{"compound": "rock-salt calcium sulphide", "space_group": "#225", "method": "DD-r2SCANH", "calculated bandgap energy [eV]": 4.17, "observed": "band gap = 4.52 eV (cubic, single crystal, indirect, optical absorption)"}